compound & space group & method & result \\
\hline
BiSbO4 (bismuth antimonate) & P-1 & Boltzmann equation in r2SCAN & off-diagonal share of the lattice thermal conductivity at 300 K from r2SCAN Boltzmann transport 18.44 %; ratio of largest to smallest principal lattice thermal conductivity at 300 K from the phonon Boltzmann equation at the r²SCAN level 1.43; minimum over directions of the lattice thermal conductivity κl at 300 K from r2SCAN Boltzmann transport 2.09 W m-1 K-1; average phonon linewidth-to-frequency ratio at 300 K from the Boltzmann transport equation with r2SCAN 2.80 %; average lattice thermal conductivity at 300 K (r2SCAN) 2.6 W m-1 K-1 \\
defect chalcopyrite Hg2SnSe4 & - & Boltzmann equation in r2SCAN & off-diagonal share of the lattice thermal conductivity at 300 K from r2SCAN Boltzmann transport 7.28 %; r2SCAN anisotropy ratio (max/min) of the lattice thermal conductivity κL at 300 K 1.27; smallest principal value of the lattice thermal conductivity tensor at 300 K calculated with the r²SCAN functional 0.81 W m-1 K-1; mean relative phonon linewidth at 300 K (r2SCAN) 4.5 %; Tr(κL)/3 at 300 K from DFT (r2SCAN) and the Boltzmann transport equation 0.95 W m-1 K-1 \\
ZnIn2TeS3 & P2/m & Boltzmann equation in r2SCAN+rVV10 & off-diagonal share of the lattice thermal conductivity at 300 K from r2SCAN Boltzmann transport 3.16 %; ratio of largest to smallest principal lattice thermal conductivity at 300 K from the phonon Boltzmann equation at the r²SCAN level 5.25; minimum over directions of the lattice thermal conductivity κl at 300 K from r2SCAN Boltzmann transport 1.17 W m-1 K-1; average phonon linewidth-to-frequency ratio at 300 K from the Boltzmann transport equation with r2SCAN 2.11 %; Tr(κL)/3 at 300 K from DFT (r2SCAN) and the Boltzmann transport equation 4.17 W m-1 K-1 \\
AgCd2GaSe2S2 & Cm & Boltzmann equation in r2SCAN+rVV10 & off-diagonal share of the lattice thermal conductivity at 300 K from r2SCAN Boltzmann transport 10.00 %; ratio of largest to smallest principal lattice thermal conductivity at 300 K from the phonon Boltzmann equation at the r²SCAN level 1.53; minimum over directions of the lattice thermal conductivity κl at 300 K from r2SCAN Boltzmann transport 0.78 W m-1 K-1; average phonon linewidth-to-frequency ratio at 300 K from the Boltzmann transport equation with r2SCAN 4.20 %; Tr(κL)/3 at 300 K from DFT (r2SCAN) and the Boltzmann transport equation 0.97 W m-1 K-1 \\
La2Ti2O7 & P21 & Boltzmann equation in r2SCAN & off-diagonal share of the lattice thermal conductivity at 300 K from r2SCAN Boltzmann transport 46.09 %; ratio of largest to smallest principal lattice thermal conductivity at 300 K from the phonon Boltzmann equation at the r²SCAN level 2.23; minimum over directions of the lattice thermal conductivity κl at 300 K from r2SCAN Boltzmann transport 1.07 W m-1 K-1; average phonon linewidth-to-frequency ratio at 300 K from the Boltzmann transport equation with r2SCAN 3.63 %; average lattice thermal conductivity at 300 K (r2SCAN) 1.87 W m-1 K-1 \\
SrCd3O4 & Imm2 & Boltzmann equation in r2SCAN & off-diagonal share of the lattice thermal conductivity at 300 K from r2SCAN Boltzmann transport 7.17 %; ratio of largest to smallest principal lattice thermal conductivity at 300 K from the phonon Boltzmann equation at the r²SCAN level 2.44; minimum over directions of the lattice thermal conductivity κl at 300 K from r2SCAN Boltzmann transport 3.43 W m-1 K-1; average phonon linewidth-to-frequency ratio at 300 K from the Boltzmann transport equation with r2SCAN 6.58 %; average lattice thermal conductivity at 300 K (r2SCAN) 5.23 W m-1 K-1 \\
Ca2ScSbO6 & P21/c & Boltzmann equation in r2SCAN & off-diagonal share of the lattice thermal conductivity at 300 K from r2SCAN Boltzmann transport 7.75 %; r2SCAN anisotropy ratio (max/min) of the lattice thermal conductivity κL at 300 K 1.11; smallest principal value of the lattice thermal conductivity tensor at 300 K calculated with the r²SCAN functional 6.68 W m-1 K-1; mean relative phonon linewidth at 300 K (r2SCAN) 1.8 %; Tr(κL)/3 at 300 K from DFT (r2SCAN) and the Boltzmann transport equation 6.93 W m-1 K-1 \\
orthorhombic palladium disulfide & Pbca & Boltzmann equation in r2SCAN+rVV10 & off-diagonal share of the lattice thermal conductivity at 300 K from r2SCAN Boltzmann transport 0.26 %; κL,max/κL,min (r2SCAN+vdW, 300 K) 11.6; minimum over directions of the lattice thermal conductivity κl at 300 K from r2SCAN Boltzmann transport 2.96 W m-1 K-1; r2SCAN+vdW average phonon linewidth-to-frequency ratio at 300 K 0.6 %; Tr(κL)/3 at 300 K from DFT (r2SCAN) and the Boltzmann transport equation 22.51 W m-1 K-1 \\